formula; symmetry; system; expt.; functional; result
MnGe2Se4; No. 12; -; -; r2SCAN+rVV10; barrier to sliding 1.77 meV/Å²
wurtzite zinc monoxide; No. 186; -; -; HSE06 with spin-orbit coupling where it matters, at 300 K; density-of-states mass of the electrons in HSE06 0.25 mₑ
monoclinic niobium(IV) telluride; -; -; -; r2SCAN+rVV10; energy of formation -0.55 eV per atom
Na2ZnPtO4; P2/c; -; -; DFT-r2SCAN; "hole self-trapping energy 0.23 eV; depth of the self-trapped hole's level 0.71 eV"
Nb5Si3 (pentaniobium trisilicide); No. 140; -; formation enthalpy = -486 kJ/mol (298 K); DFT-r2SCAN; energy of formation -0.69 eV per atom
Ca2SiO4 (calcium orthosilicate); No. 55; -; -; DFT-HSE06; computed band gap 5.12 eV
Pd4Mn (310) surface; No. 87; -; -; DFT-r2SCAN; work function 4.76 eV
La2Ti2O7; Cmc21; (010) surface; -; HSE06, as a correction to r2SCAN; "electron affinity by HSE06 2.95 eV; ionisation energy by HSE06 7.50 eV"
VNi15Ge4; P4/mmm; (112) surface, no spin; -; DFT-r2SCAN; surface energy 2.24 J/m²
InS (indium(II) sulfide); No. 140; -; InS (Pnnm): density = 5.18 g/cm³; r2SCAN+rVV10; "density 4.91 g/cm³; energy above competing phases 132 meV/atom; cohesive energy 3.44 eV/atom"
ZrAl7Cu8O16; No. 166; -; -; B3LYP; net moment 0.00 μB per atom
GaCd2CuSe4; No. 121; -; -; DFT-r2SCAN; electronic permittivity by r2SCAN 8.16